First-principles data

compound & space group & method & result \\
\hline
defect chalcopyrite zinc aluminum telluride & - & r2SCAN and r2SCAN+rVV10 & max. EO coefficient r_ij 3.64 pm/V; maximum electro-optic figure of merit n³r 73.1 pm/V; maximum electro-optic figure of merit n³r/ε (ε along the field) 7.57 pm/V \\
CdAlAsSe & R3m, #160 & r2SCAN and r2SCAN+rVV10 & max. EO coefficient r_ij 2.68 pm/V; maximum electro-optic figure of merit n³r 53.5 pm/V; maximum electro-optic figure of merit n³r/ε (ε along the field) 5.33 pm/V \\
CuAlTeSe & I212121 & r2SCAN & max. EO coefficient r_ij 1.29 pm/V; maximum electro-optic figure of merit n³r 28.4 pm/V; maximum electro-optic figure of merit n³r/ε (ε along the field) 2.95 pm/V \\
MgHgSi2As4 & I-4, #82 & r2SCAN & max. EO coefficient r_ij 4.78 pm/V; maximum electro-optic figure of merit n³r 188 pm/V; maximum electro-optic figure of merit n³r/ε (ε along the field) 12.9 pm/V \\
SiO2 & Cmc21 & r2SCAN & max. EO coefficient r_ij 0.09 pm/V; maximum electro-optic figure of merit n³r 0.26 pm/V; maximum electro-optic figure of merit n³r/ε (ε along the field) 0.08 pm/V \\
Al4C2SeS & I-4, #82 & r2SCAN & max. EO coefficient r_ij 0.86 pm/V; maximum electro-optic figure of merit n³r 13.7 pm/V; maximum electro-optic figure of merit n³r/ε (ε along the field) 1.39 pm/V \\
ScGa3N4 & Cm, #8 & r2SCAN & max. EO coefficient r_ij 1.70 pm/V; maximum electro-optic figure of merit n³r 23.6 pm/V; maximum electro-optic figure of merit n³r/ε (ε along the field) 2.18 pm/V \\
Zn2In2O5 & P6_3/mmc, #194 & r2SCAN & max. EO coefficient r_ij 0.00 pm/V; maximum electro-optic figure of merit n³r 0.00 pm/V; maximum electro-optic figure of merit n³r/ε (ε along the field) 0.00 pm/V \\
BeZnGe2As4 & I-4 & r2SCAN & max. EO coefficient r_ij 2.57 pm/V; maximum electro-optic figure of merit n³r 109 pm/V; maximum electro-optic figure of merit n³r/ε (ε along the field) 8.08 pm/V \\
BaCaMgBi2 & Cmc2_1, #36 & r2SCAN and r2SCAN+rVV10 & max. EO coefficient r_ij 4.35 pm/V; maximum electro-optic figure of merit n³r 152 pm/V; maximum electro-optic figure of merit n³r/ε (ε along the field) 7.90 pm/V \\
Cu4HfSe4 & I-42m, #121 & r2SCAN & max. EO coefficient r_ij 2.07 pm/V; maximum electro-optic figure of merit n³r 48.5 pm/V; maximum electro-optic figure of merit n³r/ε (ε along the field) 5.26 pm/V \\
Mg3TeSe2 & Cc, #9 & r2SCAN and r2SCAN+rVV10 & max. EO coefficient r_ij 0.54 pm/V; maximum electro-optic figure of merit n³r 5.28 pm/V; maximum electro-optic figure of merit n³r/ε (ε along the field) 0.76 pm/V \\
c-sodium thiophosphate & - & r2SCAN & max. EO coefficient r_ij 3.09 pm/V; maximum electro-optic figure of merit n³r 23.9 pm/V; maximum electro-optic figure of merit n³r/ε (ε along the field) 2.15 pm/V; index of refraction (n) 1.978 \\
AgMg2InSe4 & I-42m, #121 & r2SCAN and r2SCAN+rVV10 & max. EO coefficient r_ij 2.44 pm/V; maximum electro-optic figure of merit n³r 32.5 pm/V; maximum electro-optic figure of merit n³r/ε (ε along the field) 3.98 pm/V \\
WMoSe3S & P-6m2, #187 & r2SCAN and r2SCAN+rVV10 & max. EO coefficient r_ij 0.31 pm/V; maximum electro-optic figure of merit n³r 17.9 pm/V; maximum electro-optic figure of merit n³r/ε (ε along the field) 1.19 pm/V \\
SrLa2Te4 & I-42d, #122 & r2SCAN and r2SCAN+rVV10 & max. EO coefficient r_ij 1.13 pm/V; maximum electro-optic figure of merit n³r 31.7 pm/V; maximum electro-optic figure of merit n³r/ε (ε along the field) 1.64 pm/V \\